Computed values

| Formula | Space group | Case | Theory | Remark | Result |
|---|---|---|---|---|---|
| AlGa₃N₃P | P3m1, #156 | - | r2SCAN meta-GGA | - | density of states N(E) averaged over approximately E_F ± 0.2 eV 0.051 states/eV per atom |
| SnPbSi | P3m1 | on the lattice of SnGeSi | r2SCAN meta-GGA | - | density of states N(E) averaged over approximately E_F ± 0.2 eV 0.159 states/eV per atom |
| SnAg₅ | R32, #155 | - | r2SCAN-L | - | density of states N(E) averaged over approximately E_F ± 0.2 eV 0.288 states/eV per atom |
| Ni6Ge2Si | P-62m | - | mTASK | - | density of states N(E) averaged over approximately E_F ± 0.2 eV 0.271 states/eV per atom |
| PdRuTi₄ | P4/mmm, #123 | (001) in-plane biaxial strain of -3% | DFT (PBEsol) | doubtful: the average over energy may be far from the value at the Fermi level itself, and can even change the other way | density of states N(E) averaged over approximately E_F ± 0.2 eV 0.742 states/eV per atom |
| Zn₃RuCa₂ | R3̄m, #166 | - | SG4 | - | density of states N(E) averaged over approximately E_F ± 0.2 eV 0.527 states/eV per atom |
| Li₄Au | I4/mmm, #139 | - | HSE06 hybrid DFT | - | density of states N(E) averaged over approximately E_F ± 0.2 eV 0.299 states/eV per atom |
| BaMgHg2Al2 | P-3m1 | - | r2SCAN-L | - | density of states N(E) averaged over approximately E_F ± 0.2 eV 0.437 states/eV per atom |
| GaNi₂La | P6₃/mmc, #194 | - | DFT-LDA | - | density of states N(E) averaged over approximately E_F ± 0.2 eV 0.738 states/eV per atom |
| InCu₅ | P6̄2m, #189 | - | MS-B86bl | - | density of states N(E) averaged over approximately E_F ± 0.2 eV 0.293 states/eV per atom |
| Cu₂Si | P4/nmm, #129 | keeping the Ni₂Si lattice | r2SCAN+SOC | - | density of states N(E) averaged over approximately E_F ± 0.2 eV 0.266 states/eV per atom |
| HfRh2Zn | P4/mmm | - | HSE06 hybrid DFT | - | density of states N(E) averaged over approximately E_F ± 0.2 eV 0.110 states/eV per atom |
| Zr₄C₃N | P4/mmm, #123 | - | vdW-DF-cx | - | density of states N(E) averaged over approximately E_F ± 0.2 eV 0.215 states/eV per atom |
| YCo2Si2 | I4/mmm | on the lattice of YAu2Si2 | HSE06 hybrid DFT | - | density of states N(E) averaged over approximately E_F ± 0.2 eV 0.231 states/eV per atom; spin polarization around the Fermi energy 34.98 %; maximum spin magnetic moment on a single atom 1.709 μ_B |
| Ga₂Ag₂LaSr | P3̄m1, #164 | - | vdW-DF-C09 | doubtful: it relaxed to a cell whose proportions differ from the given one's by over 8% | density of states N(E) averaged over approximately E_F ± 0.2 eV 0.827 states/eV per atom |
| Ti₂GeN | R3̄m, #166 | - | HSE06 hybrid DFT | - | density of states N(E) averaged over approximately E_F ± 0.2 eV 0.455 states/eV per atom; avg. Fermi velocity v_F 5.394 10⁵ m/s |
| Sn₈Mg | I4/mmm, #139 | - | PBEsol+D3(BJ) | - | density of states N(E) averaged over approximately E_F ± 0.2 eV 0.496 states/eV per atom |
| Cu3Au-type Ir₃Hf | - | strained +2.25% in shear between [001] and [110] | DFT (PBEsol) | - | density of states N(E) averaged over approximately E_F ± 0.2 eV 0.695 states/eV per atom; avg. Fermi velocity v_F 5.038 10⁵ m/s; energy difference ΔE with respect to the unstrained lattice 5.478 meV atom⁻¹; tangential stress 5.138 GPa |
| HfMo2N2 | Immm | on the lattice of HfTi2N2 | HSE06 hybrid DFT | - | density of states N(E) averaged over approximately E_F ± 0.2 eV 0.302 states/eV per atom |
| MgPdAgIn | F-43m | - | AM05 | - | density of states N(E) averaged over approximately E_F ± 0.2 eV 0.293 states/eV per atom; avg. Fermi velocity v_F 11.96 10⁵ m/s |
| TiTaNb2 | F-43m | on the lattice of TiTaW2 | DFT (PBEsol) | - | density of states N(E) averaged over approximately E_F ± 0.2 eV 1.637 states/eV per atom; avg. Fermi velocity v_F 4.470 10⁵ m/s |
| CuSrAsF | P4/nmm, #129 | - | r2SCAN+rVV10 | - | density of states N(E) averaged over approximately E_F ± 0.2 eV 0.352 states/eV per atom |
| In2Se | P-3m1 | -1% biaxial strain in the (11-20) plane | HSEsol | - | density of states N(E) averaged over approximately E_F ± 0.2 eV 0.275 states/eV per atom; avg. Fermi velocity v_F 9.278 10⁵ m/s |
| W₂NbTaC₃ | R3m, #160 | - | rev-vdW-DF2 | - | density of states N(E) averaged over approximately E_F ± 0.2 eV 0.441 states/eV per atom |
| PtGe2 | Pnnm | - | r2SCAN+rVV10 | - | density of states N(E) averaged over approximately E_F ± 0.2 eV 0.345 states/eV per atom |
| TaCuGa2 | P4/mmm | - | LDA+SOC | - | density of states N(E) averaged over approximately E_F ± 0.2 eV 0.239 states/eV per atom; avg. Fermi velocity v_F 7.077 10⁵ m/s |
| Pd₇Ti | Fm3̄m, #225 | - | AM05 | - | density of states N(E) averaged over approximately E_F ± 0.2 eV 1.134 states/eV per atom |
| InZrSi₂ | P4/mmm, #123 | - | r2SCAN-L | - | density of states N(E) averaged over approximately E_F ± 0.2 eV 0.594 states/eV per atom |
| Ag₅Pt | Cmmm, #65 | - | HSEsol | - | density of states N(E) averaged over approximately E_F ± 0.2 eV 0.225 states/eV per atom |
| TiBiS2 | P-6m2 | on the lattice of TiBiSe2 | LDA (VWN) | - | density of states N(E) averaged over approximately E_F ± 0.2 eV 0.679 states/eV per atom; avg. Fermi velocity v_F 3.974 10⁵ m/s; spin polarization around the Fermi energy -0.31 %; maximum spin magnetic moment on a single atom 0.463 μ_B |
| InNbZr₂ | P4/mmm, #123 | - | vdW-DF-cx | - | density of states N(E) averaged over approximately E_F ± 0.2 eV 0.995 states/eV per atom; avg. Fermi velocity v_F 3.474 10⁵ m/s |
| InGa2N2As | P3m1 | at 5 GPa | OFR2 | - | density of states N(E) averaged over approximately E_F ± 0.2 eV 0.086 states/eV per atom |